| crystal | space group | theory | remark | enthalpy of formation [eV atom⁻¹] | experiment |
|---|---|---|---|---|---|
| Pt$_2$CdGa | P4/mmm | PET-OMAD-S (machine-learned potential) | - | -0.49 | - |
| Ru2AuAl3 | Cmmm | SevenNet-l3i5 (machine-learned potential) | - | -0.64 | - |
| CrAu$_2$Pd | P4/mmm | vdW-DF-cx | - | 0.00 | - |
| scheelite-type SrMoO4 | I41/a | revTPSS | doubtful: it includes the strain energy of another functional's geometry | -2.50 | formation enthalpy = -370 kcal/mol, or -2.67 eV/atom (298 K) |
| ZnSiPAs | I2$_1$2$_1$2$_1$ | LDA | - | -0.24 | - |
| ZrTaSi | P4/nmm | TM | - | -0.81 | - |
| Sc4Au6CuPd | I4mm | GGA-PBEsol | - | -0.79 | - |
| AlSiTe$_3$ | C2/m | LDA | - | -0.27 | - |
| BeZn$_3$Se$_4$ | P$\bar{4}$3m | GGA-PBEsol | - | -0.68 | - |
| Au$_2$AgAl | P4/mmm | r²SCAN | - | -0.24 | - |
| YPd$_2$B$_2$C | I4/mmm | GGA-PBEsol | - | -0.54 | - |
| InB2P2Sb | P3m1 | PET-OMat-S (machine-learned potential) | - | 0.23 | - |
| WHf$_2$S$_2$Se$_4$ | C2 | LDA | doubtful: it includes the strain energy of another functional's geometry | -1.04 | - |
| BaCu$_2$InS$_4$ | I$\bar{4}$2m | PET-OMAD-S (machine-learned potential) | - | -0.80 | - |
| In$_6$N$_5$As | P31m | LDA | - | -0.13 | - |
| Ag$_3$NbSe$_4$ | P$\bar{4}$3m | rMS-RPBEl | - | -0.41 | - |